Calculated properties

At the r²SCAN+U level, RbKMnBr$_5$ [#47] shows a total magnetic moment per atom of 0.00 Bohr magnetons per atom.
At the DFT-r2SCAN level, MgIrGa [#43] shows a total magnetic moment per atom of 0.00 Bohr magnetons per atom.
At the r²SCAN+rVV10 level, TlMn$_2$CrO$_6$ [#8] (remark: the magnetic order is undecided) shows a total magnetic moment per atom of 0.30 Bohr magnetons per atom.
At the DFT-r2SCAN level, CaCu$_3$Si$_4$O$_{12}$ [#204] shows a total magnetic moment per atom of 0.15 Bohr magnetons per atom.